La6Pt5Au (C2/m, #12) by r²SCAN -> luminous transmittance T_lum for a 10 nm thin film 53 %, width of the hyperbolic region 0.00 eV, mean imaginary dielectric constant ε₂ due to interband transitions at wavelengths of 800 to 2500 nm 16
Rb3LiMn2Cl9 (P-3m1, #164) by r2SCAN+U+rVV10 -> Js 0.29 T, spin polarization at the Fermi level 100 %
Y3Rh2PtZn3 (P-62m, #189) by r²SCAN (remark: metallic, and in good metals electrons carry most of the heat) -> ratio of bulk to shear moduli (K/G) 3.25, longitudinal speed of sound 4.28 km s⁻¹, shear sound velocity 2.00 km s⁻¹, Debye velocity 2.25 km s⁻¹, θD 251 K, κph,min 0.65 W/(m K)
LaAs3S6 (P21/m) by r2SCAN+rVV10 -> energy offset between the first and second valence bands 0.02 eV
Ba3CeRu2O9 (P6_3/mmc, #194), 99Ru Mössbauer spectrum by r²SCAN -> isomer shift at Ru nuclei with respect to a metallic Ru absorber -0.20 mm/s
SrAgAl3 (I4mm, #107) by r²SCAN -> volume-normalized absorption cross section of a small nanosphere in water (400–700 nm) 14 μm²/μm³, volume-normalized absorption cross section of a small nanosphere in water (700–1350 nm) 6.8 μm²/μm³
Sc2Hf2Rh3 (R-3m, #166) by r²SCAN -> N(EF) 0.38 per eV per atom
Zr6Sb2P (P-62m, #189) by r²SCAN -> elastic shear modulus 55.1 GPa, elastic modulus 144 GPa, negative ratio of transverse to axial strain 0.31, crystallographic density Dx 7.12 g/cc, bulk modulus −V(∂P/∂V) 126 GPa, universal anisotropy index (5G_V/GR + KV/KR − 6) 0.32